Calculated properties

- monoclinic YCeLi₂Se₄ (space group No. 10): DFT-HSE06 computed min. direct gap 2.40 eV
- orthorhombic AlTi₃ (space group No. 59): DFT-r2SCAN plasma frequency ωp 2.25 eV, rms band velocity at the Fermi level 2.02 ×10⁵ m/s, λ × ρ0 21.1 ×10⁻¹⁶ Ω m², plasma frequency along the direction where it is lowest 1.79 eV, maximum plasma frequency 2.80 eV, best-axis ρλ 14.7 ×10⁻¹⁶ Ω m²
- tetragonal ZnRh₃Ti₄ (space group No. 123): DFT-r2SCAN volume 15.0 Å3/atom
- tetragonal PtCoMn₂ (space group No. 123): DFT-r2SCAN magnetic moment per atom 2.27 μB/atom